Computed values

Formula	Space group	Case	Theory	Remark	Result
hexagonal Mn3Ge	P63/mmc	dilute Sc solute	DFT-r2SCAN	it replaces Mn; with a chemical potential of -0.05 eV for the replaced atom	heat of solution from its element -0.16 eV
Se2O5	P21/c	F on O's site, site 4e at 0.21 0.61 0.88, in equilibrium with the phases into which the crystal would decompose	r²SCAN+rVV10 with HSE06 band edges	further charges may be stable	formation energy with Fermi level in mid gap 0.28 eV
hexagonal ErPdTl intermetallic	P6̄2m, #189	(112̄0) surface plane, top layer 2 Pd (out of 3 Pd), then Er and, on the other side, top layer Pd (out of 3 Pd), then 2 Tl	DFT-r2SCAN	-	mean surface energy 1.21 J/m²; mean tensile surface stress averaged over directions 0.9 N/m
chalcopyrite CuGaSe₂	-	Se(Ga) defect	r²SCAN with HSE06 band edges	-	zero phonon line (hole capture at charge -1) 0.85 eV; relaxation energy (hole capture at charge -1) 0.11 eV; emission peak if radiative (hole capture at charge -1) 0.73 eV; emission width at 300 K (hole capture at charge -1) 0.18 eV
cubic yttrium copper oxide YCu₆O₈	Fm3̄m, #225	dilute Co solute	DFT-r2SCAN	it replaces Cu	heat of solution at saturation 0.58 eV; change of volume 0.1 Å³ per solute atom; solute moment -1.6 μB
K2NiF4-type Ca2SiO4	I4/mmm	interstitial O	r²SCAN with HSE06 band edges	-	unpaired electrons (charge +1) 1; unpaired electrons (charge 0) 0.00; unpaired electrons (charge -1) 1; unpaired electrons (charge -2) 0.00
Pb2MoO5	C2/m	(11-1) surface, ending in Pb over O, from the bulk band edges	DFT-r2SCAN	-	ionization energy 5.58 eV
rutile SnO2	P42/mnm	Zn on Sn's site next to interstitial H	DFT-HSE06	-	binding energy (positive if they attract) (Fermi level at mid-gap) 1.36 eV; binding energy (positive if they attract) (Fermi level at the conduction band's bottom) 1.36 eV; binding energy (positive if they attract) (between neutral defects) 2.98 eV
monoclinic KCu₄AsS₄	P2₁, #4	Cu(K) defect	DFT-HSE06	-	transition level above valence band (0/-2) 1.80 eV; transition level below conduction band (0/-2) 0.44 eV
(001)-oriented 6H-Ba₃CaIr₂O₉ surface	C2/c, #15	top layer Ca, then BaO₃	DFT-r2SCAN	-	work function 0.94 eV
CdZn3Se4	P-43m	(210) surface, ending in half a plane of Zn over Se, Zn (out of CdZn) and Se, from the bulk band edges	DFT-r2SCAN	-	electron affinity 4.14 eV
orthorhombic Li₄Ba₃Bi₄ intermetallic	Immm, #71	(100) surface plane, top layer Li₄Ba₃Bi₄, then Li₄Ba₃Bi₄	r²SCAN+rVV10	-	tensile surface stress averaged over directions 0.3 N/m
zircon (ZrSiO₄)	-	N(O)–N(O) complex	DFT-r2SCAN	-	metastable transition level above valence band (+2/+1) 0.78 eV; metastable transition level above valence band (0/-1) 2.72 eV; metastable transition level above valence band (-1/-2) 2.19 eV
Rb2GeS3	C2/m	P on S's site, site 4g at 0 0.26 0	r²SCAN+rVV10 with HSE06 band edges	-	transition level above valence band (+1/0) 1.23 eV; transition level below conduction band (+1/0) 2.16 eV; transition level above valence band (0/-1) 1.75 eV; transition level below conduction band (0/-1) 1.65 eV
HP-clinoenstatite MgSiO₃	-	Va(Si) defect, optimal growth conditions for forming the defect	r²SCAN with HSE06 band edges	-	formation energy with Fermi level at valence band top (charge +2) 3.93 eV; formation energy with Fermi level at valence band top (charge +1) 4.57 eV; formation energy with Fermi level at valence band top (charge 0) 6.09 eV; formation energy with Fermi level at valence band top (charge -1) 8.74 eV; formation energy with Fermi level at valence band top (charge -3) 15.34 eV; formation energy with Fermi level at valence band top (charge -4) 20.30 eV
ZrGeₓSi₁₋ₓO₄ (x = 0.5)	I4₁/a, #88	random alloy	DFT-HSE06	-	calculated band gap with spin-orbit coupling 5.88 eV; calculated least direct gap 6.11 eV; calculated gap bowing 0.23 eV